DFT results

When ZrSiC$_2$ in P3m1, #156 (-1% (0001) biaxial strain) is calculated with PBEsol, the ε$_{zz}$ (z normal to the (0001) plane) is 0.606 %.
When NiTa$_8$C$_4$S$_8$ in R$\bar{3}$m, #166 (+0.5% (0001) biaxial strain) is calculated with PBEsol, the ε$_{zz}$ (z normal to the (0001) plane) is -0.441 %.
We ran HSE06 on Mg$_4$Ge$_3$Se$_5$Te$_2$ in R3m, #160 (-2% (0001) biaxial strain) and found that its ε$_{zz}$ (z normal to the (0001) plane) is 1.461 %.
We ran r2SCAN+rVV10 on Sc6SeTe8 in P3m1 (+1% biaxial strain in the (0001) plane) and found that its ε$_{zz}$ (z normal to the (0001) plane) is -0.639 %.
When TaSiC$_2$ in P3m1, #156 (-1.6% (0001) biaxial strain) is calculated with r2SCAN, the ε$_{zz}$ (z normal to the (0001) plane) is 1.026 %.
When Cd$_3$BeMg$_2$Te$_6$ in P3m1, #156 (-1% (0001) biaxial strain) is calculated with HSE06, the ε$_{zz}$ (z normal to the (0001) plane) is 0.727 %.
When Hf2In2C in R-3m (+1.5% biaxial strain in the (0001) plane) is calculated with r2SCAN, the ε$_{zz}$ (z normal to the (0001) plane) is -0.522 %.
When CuNiLa$_2$Ge$_2$ in P$\bar{6}$m2, #187 (+1% (0001) biaxial strain) is calculated with PBEsol, the ε$_{zz}$ (z normal to the (0001) plane) is -1.202 %.
We ran r2SCAN on NbTi$_2$Hf$_2$N$_5$ in R$\bar{3}$m, #166 (+2.4% (0001) biaxial strain) and found that its ε$_{zz}$ (z normal to the (0001) plane) is -1.851 %.
When WTa$_2$N$_3$ in P3, #143 (-4.5% (0001) biaxial strain) is calculated with r2SCAN, the ε$_{zz}$ (z normal to the (0001) plane) is 3.443 %.
We ran r2SCAN+D3(BJ) on SnHf$_2$S$_4$Se$_2$ in P3m1, #156 (+1.5% (0001) biaxial strain) and found that its ε$_{zz}$ (z normal to the (0001) plane) is -0.809 %.
When NpH3 in P-3m1 (+1.2% biaxial strain in the (0001) plane) is calculated with PBEsol, the ε$_{zz}$ (z normal to the (0001) plane) is -0.398 %.